First-principles data

the gas-phase reaction GaCl2(hfac) → GaCl2 + hfac (hfac: hexafluoroacetylacetonato) was studied in r2SCAN-D4//PBE0-D3(BJ) (remark: not checked against measurements), where its bond dissociation enthalpy (BDE) at 298 K equals 418.9 kJ/mol.

Within PBE0-D3(BJ), the gas-phase reaction Pt(CO)3(PH3) → Pt(CO)3 + PH3 (remark: not checked against measurements) is found to have a bond dissociation enthalpy (BDE) at 298 K of 68.4 kJ/mol and a reaction entropy at 298 K and 1 bar of 146 J/(mol K).

Within PBE0-D3(BJ), the gas-phase reaction MoCl5(AsH3) → MoCl5 + AsH3 (remark: this method missed its lab check) is found to have a bond dissociation enthalpy (BDE) at 298 K of 48.6 kJ/mol and a reaction entropy at 298 K and 1 bar of 127 J/(mol K).

the gas-phase reaction Ir(MeCp)(chd) → Ir(chd) + MeCp (chd: 1,3-cyclohexadiene) was studied in PBE0-D3(BJ) (remark: not checked against measurements), where its bond dissociation enthalpy (BDE) at 298 K equals 514.8 kJ/mol and its reaction entropy at 298 K and 1 bar equals 219 J/(mol K).

the gas-phase reaction Sn(vinyl)4 → Sn(vinyl)3 + vinyl was studied in ωB97M(2)//PBE0-D3(BJ) (remark: not checked against measurements), where its bond dissociation enthalpy (BDE) at 298 K equals 325.4 kJ/mol.

the gas-phase reaction SnH2(thf) → SnH2 + THF (thf: tetrahydrofuran) was studied in r2SCAN-D4//PBE0-D3(BJ) (remark: not checked against measurements), where its bond dissociation enthalpy (BDE) at 298 K equals 74.5 kJ/mol.

Within PBE0-D3(BJ), the gas-phase reaction MgBr → Mg + Br (remark: not checked against measurements) is found to have a bond dissociation enthalpy (BDE) at 298 K of 267.0 kJ/mol and a reaction entropy at 298 K and 1 bar of 79 J/(mol K).

the gas-phase reaction SnH2Me2 → SnHMe2 + H was studied in PBE0-D3(BJ), where its bond dissociation enthalpy (BDE) at 298 K equals 307.9 kJ/mol and its reaction entropy at 298 K and 1 bar equals 123 J/(mol K).